optB88-vdW//r2SCAN+rVV10 gives the reaction O-H* + SiMe3(NMe2) → O-SiMe3* + HNMe2 (SiMe3(NMe2) = (dimethylamino)trimethylsilane) on methylated amorphous SiO2 (a model of SiOCH), with 2.8 Si-CH3 and 1.4 OH per nm² (1.45 nm² cell) (remark: not checked against measurements; one patch of a glass that a learned potential made; the slab may have a lower form) a reaction energy with the products still adsorbed, referenced to the separated reactants of -1.62 eV, a reaction energy from the separated reactants to the separated products of -1.06 eV and an energy required to desorb the gaseous product of 0.57 eV.
r2SCAN+rVV10 predicts that the band of the antisymmetric N-H stretch of NH2 bonded to Si (4 modes per cell) at the reacting site before the step N-H* + MoO2Cl2 → N-MoO2Cl* + HCl on fully passivated Si(100)-2×1 with one NH2 on each dimer atom along one side of the row and one H on each along the other (cell area 1.2 nm²) has a ⟨d⟩ of the stretching bonds of 1.013 Å and a bond-projected interatomic force constant in Cartesian coordinates of 41.3 eV/Å².
r2SCAN gives an O atom (bonded to 2 In and 1 Zn; 2.38 Å from the defect) at an O vacancy holding one H (charge -1; as H on metal; the missing O was bonded to 3 In and 1 Zn; nearest metals In at 1.9 Å, In at 2.2 Å, In at 2.2 Å, In at 2.4 Å and Zn at 2.9 Å) in a-In–Ga–Zn–O with cation ratio In:Ga:Zn = 4:2:3 (remark: such values missed their lab check; a learned potential made the glass; it may ionize in a larger cell; metals trap two of the electrons, and in HSE06 such forms are almost never as stable as charge +1) a ¹⁷O QCC (C_Q) of 5.06 MHz and an EFG tensor asymmetry of 0.69.
HSE06 gives rhodium at the aluminum position in corundum (Al2O3) (spin magnetic moments of 2 and 1 μB in charge states +2 and +1, respectively) an ε(+2/+1) − E_v of 0.36 eV and an E_c − ε(+2/+1) of 7.76 eV.
optB88-vdW//rev-vdW-DF2 predicts that Ni(iPr-amd)2 adsorbed on Ni/Si-terminated NiSi(111) precovered with 2.6 Si per nm² (1.54 nm² cell, iPr-amd: N,N'-diisopropylacetamidinate) (remark: the same calculation in rev-vdW-DF2 missed its lab check on clean surfaces; the surface itself rearranges; the layer rearranges into a higher form than its reference, and a lower one may exist) has an adsorption energy ΔE_ads (exothermic negative) of -3.56 eV.
optB86b-vdW gives monolayer H-MoSTe (Te-Mo-S from bottom to top) on monolayer WSe2 with AbA CaC stacking (stacking written from the bottom layer up, anion sites capitalized, lattice mismatch fully accommodated by strain) (remark: not checked against measurements) a potential step ΔV (upper minus lower vacuum) of -1340.3 mV, a rigid-layer shear mode frequency of 16.0 cm-1 and an ω_LBM (rigid layers) of 26.4 cm-1.
ωB97M-V/SMD//B3LYP-D4 gives the first transition state in the aqueous cleavage of the Si-O bond of Si(OSiH3)2(OH)-OSiH3 (a cluster model of SiO2) by HF with H3PO4 (3 further explicit waters, etchant at 1 mol/L, its parts already together, associative path; at this point: Si-F forms) a Wiberg bond index of the Si–O bond to the leaving group of 0.72, an IAO partial charge of the central Si of 1.91 e, a partial charge on the leaving oxygen from intrinsic atomic orbital analysis of -1.00 e and a WBI of the forming Si–F bond of 0.22.
HSE06 + Boltzmann transport with a constant mean free path predicts that the Y-Mg-Zn compound YMgZn (space group P-62m, No. 189) (crystal structure from r2SCAN) (remark: the same calculation in r2SCAN missed its lab check; so anisotropic that a polycrystal's value can lie far from the mean) has an ordinary Hall coefficient for B ∥ a and ω_cτ ≪ 1 at 295 K (R_H < 0 for electrons) of 0.932 ×10⁻¹⁰ m³/C, an ordinary weak-field Hall coefficient at 295 K with the field along the c axis (negative for electron-like carriers) of 9.19 ×10⁻¹⁰ m³/C and an ordinary R_H at 295 K (low-field limit, directional average, negative if electron-like) of 3.69 ×10⁻¹⁰ m³/C.
ωB97M-V/SMD//B3LYP-D4 gives the breaking of the B-N bond in a cluster model of SiBN, B(OH)2-NHSiH3, on reaction with HF in the aqueous phase (plus 3 explicit H2O, etchant conc. 1 M, proceeding associatively) (remark: this method missed its lab check) an E_el(reactant complex) − E_el(separated reactants) of -26.8 kJ/mol, an electronic energy of TS1 (B–F bond formation and H transfer) relative to the separated reactants of 21.8 kJ/mol, a ΔE_el (separated reactants → INT1 adduct) of -8.0 kJ/mol, a ΔE(TS2, 2 H transfers) relative to separated reactants of 2.7 kJ/mol, an E_el(INT2, adduct) − E_el(separated reactants) of -65.7 kJ/mol and an E_elec(TS3, B–N cleavage) − ΣE_elec(isolated reactants) of -35.3 kJ/mol.
PBE0-D3(BJ)//ωB97X-D3(BJ) predicts that the gas-phase dissociative ionization e⁻ + AlHMe → AlH⁺ + CH3 + 2 e⁻ (remark: not checked against measurements) has a minimum energy thermochemically required for the reaction at 0 K of 10.19 eV.
harmonic transition-state theory on r2SCAN+rVV10//rev-vdW-DF2 gives the reaction Ru(PhEt)(chd)* + O* → Ru(chd)* + cyclo[C(CH2CH3)CH(O)CHCHCHCH]* on Ru(10-15) (PhEt: ethylbenzene, chd: 1,3-cyclohexadiene) (remark: the same calculation in rev-vdW-DF2 missed its lab check on barriers; the saddle is only one stage's, and another may be higher; the barrier may be far too high, as the path may not begin at the reactant's lowest pose; the path may not begin at the reactant's pose; DFT didn't follow the whole path) a log₁₀(k_−1/s⁻¹), reverse step, per site with θ = 1 for each reacting adsorbate, T = 300 °C of -4.7.
transition-state theory on optB88-vdW//r2SCAN+rVV10 predicts that the reaction O-H* + Ru(EtCp)2 → O-Ru(EtCp)* + EtCpH (Ru(EtCp)2 = bis(ethylcyclopentadienyl)ruthenium) at a full inhibitor layer of acetylacetone (enol) (bound by Hacac + OH* → C5H7O2* + H2O; 3.3 per nm²), less one molecule per cell, on amorphous HfO2 with 6.7×10¹⁴ OH/cm² (lateral cell area 1.19 nm², under 10 Pa of gas) (remark: not checked against measurements; a higher saddle may lie on the way; crowded by its periodic images; from a constrained structure, not a true saddle; one patch of a glass that a learned potential made; the separated products may be too high; with estimated vibrations) has a log10 of the site-normalised net rate (s⁻¹) at 150 °C, parallel reactions not considered of -26.8, a log10 of the site-normalised net rate (s⁻¹) at 250 °C, parallel reactions not considered of -22.0 and a log10 of the site-normalised net rate (s⁻¹) at 350 °C, parallel reactions not considered of -18.8.
r2SCAN gives Pca2₁ Hf0.5Zr0.5O2 with 6.25% Mg on cation sites, compensated by vacancies on 3.12% of O sites (single-domain (001) epitaxial film at 0% in-plane biaxial strain, single Hf15Zr15Mg2O62 SQS, 1 ∥ long axis, 3 ∥ polarization defined relative to the fluorite phase) (remark: not checked against measurements) a piezoelectric constant e33 of -0.67 C/m², a piezoelectric constant e31 of -0.88 C/m², a piezoelectric constant e32 of -1.13 C/m², a piezoelectric constant e15 of -0.02 C/m² and a piezoelectric constant e24 of 0.71 C/m².
r2SCAN+rVV10//rev-vdW-DF2 predicts that the reaction Ni(CH2CHCH2)Cp(g) + 3 SiH2I2(g) → NiSi2(s) + CpH(g) + CH3CHCH2(g) + SiI2(g) + 4 HI(g) (remark: this method missed its lab check, putting depositions too far uphill) has an electronic reaction energy ΔE_r of 1.99 eV, a Gibbs free energy of reaction at 200 °C and 1 bar partial pressure of each gas of 0.00 eV, a Gibbs free energy of reaction at 300 °C and 1 bar partial pressure of each gas of -0.40 eV and a Gibbs free energy of reaction at 400 °C and 1 bar partial pressure of each gas of -0.79 eV.
r2SCAN predicts that the Ni-Bi compound NiBi2 (space group C2/m, No. 12) (structure optimized with r2SCAN, axes chosen so that a > c > b) has a mean Fermi velocity v_F of 6.16 ×10⁵ m/s.
PBE0-D3(BJ)/SMD//B3LYP-D4 gives the aqueous cleavage of the Ti-O bond of Ti(OH)3-OSi(OH)3 (a cluster model of a silicate of Ti) by H3PO4 (3 further explicit waters, etchant at 1 mol/L, a path on which the metal first binds the new group) (remark: this method missed its lab check; includes the metal's uptake of water; the metal may hold too few waters; forms with a further bridge, which can be much lower, were left out) a ΔG of the reactant complex vs. separated reactants (25 °C) of -12.5 kJ/mol, a free energy of the Ti–O bond-forming transition state TS1 relative to the isolated reactants at 25 °C of -6.1 kJ/mol, a ΔG for forming the first intermediate, with the bond unbroken and a new non-water ligand on the metal, from the separate reactants at 25 °C of -27.9 kJ/mol, a free energy of the hydrogen-transfer transition state TS2 with respect to the isolated reactants at 25 °C of 6.9 kJ/mol, a G(INT2) − G(separated reactants) at 25 °C (bond intact, new non-aqua ligand on the metal) of -0.2 kJ/mol and a ΔG(TS3, Ti–O cleavage) vs. separated reactants at 25 °C of 4.7 kJ/mol.
RPBE ΔSCF on r2SCAN+rVV10 geometries predicts that a C atom (bonded to 2 H, C and Al, and to Ru of the surface; C-C 1.53 Å, C-Al 2.20 Å, C-surface Ru 2.32 Å) of intact adsorbed AlEt3 on bare RuAl(110) surface (areal coverage of 1.00 per square nanometer) (remark: not checked against measurements) has a core-level C 1s binding-energy shift (relative to C bonded to 2 H, C and Al in gaseous AlEt3, after adding the adsorbate-free surface's work function) of -0.64 eV.
RPBE//rev-vdW-DF2 gives the reaction CH3NH* → CH2NH* + H* on Si/Ti-terminated C54-TiSi2(131) (axes a < b < c) (remark: not checked against measurements) a reaction energy E_rxn, non-interacting separate adsorbates of 0.36 eV.
r2SCAN+rVV10 with HSE06 band edges predicts that the gold interstitial in zinc-blende InP (at the chemical-potential limit giving the lowest formation energy, Δμ(Au) = -0.04 eV (elemental reference)) (remark: a lower state may be missing; not checked against measurements) has a formation energy in the +1 charge state with the Fermi level at the valence band maximum of 1.10 eV, a formation energy in the -1 charge state with the Fermi level at the valence band maximum of 4.12 eV and an energy of defect formation with the Fermi level at the gap centre of 1.81 eV.
r2SCAN+rVV10 predicts that polar orthorhombic (Pca21) Hf0.5Zr0.5O2 (stress-free, one quasi-random Hf16Zr16O64 cell) has a theoretical band gap E_g of 4.58 eV.
optB88-vdW//rev-vdW-DF2 predicts that CO adsorbed on N/Ti-terminated TiN(100) (surface cell area 1.07 nm²) (remark: not checked against measurements; a forced packing, past saturation) has an average adsorption energy per adsorbate at a coverage of 12.1 nm⁻² (negative if bound) of -0.69 eV and an average adsorption energy per adsorbate at a coverage of 13.0 nm⁻² (negative if bound) of -0.55 eV.
PBEsol ΔSCF on r2SCAN+rVV10 geometries gives a surface Ta atom (bonded to H and 10 Ta, and to Cl of the adsorbate; 0.1 Å above the adsorbate-free surface's top heavy atom) beside reacted HCl (split into Cl (on Ta) and H (on Ta)) on adsorbate-free Ta(110) (areal coverage of 0.81 per square nanometer) (remark: other products may be lower) a Ta 4f7/2 core-level binding energy relative to E_F (calibrated against one experimental peak) of 22.15 eV and a Ta 4f7/2 chemical shift referenced to the substrate's own Ta 4f7/2 line of 0.59 eV.
PBEsol ΔSCF on r2SCAN+rVV10 geometries predicts that a Cl atom (bonded to 3 Mo of the surface; one of 3 alike) of the adsorbed product of the step MoCl3* → MoCl2* + Cl* (earlier: MoCl5 dissociates at its bond to Cl, then the fragment gives Cl to the face) on adsorbate-free Mo(110) (areal coverage of 0.89 per square nanometer) (remark: not checked against measurements; the product may have lower forms) has a Cl 2p3/2 BE shift (after adding the work function of the surface without adsorbates, reference: Cl attached to H in HCl vapor) of -3.25 eV.
ωB97X-D3(BJ) predicts that gaseous PCl2(SMe)⁺ (doublet, cation of: dichloro(methanethiolato)phosphine) has a Hirshfeld charge q(P) of 0.37 e, an algebraically smallest Hirshfeld charge of an individual chlorine atom of 0.13 e, a most positive chlorine Hirshfeld atomic charge of 0.14 e, a Hirshfeld charge on the methanethiolato ligand of 0.37 e, a Hirshfeld atomic spin population of phosphorus of 0.46 and a min. Hirshfeld spin on one Cl atom of 0.11.